HfZrTi2O8 (space group Pm), +1.5% shear strain between [001] and [010] | GGA-PBEsol | energy relative to the unstrained cell: 0.504 meV/atom | shear stress: 0.554 GPa
xifengite (Fe5Si3), -1.2% biaxial strain in the (0001) plane | PET-OMat-S (machine-learned potential) | energy relative to the unstrained cell: 4.033 meV/atom | mean in-plane stress, positive in tension: -4.779 GPa